We ran r2SCAN+rVV10 on Y2SiTe (R-3m) and found that its states at Fermi level with spin-orbit coupling is 0.12 per eV per atom.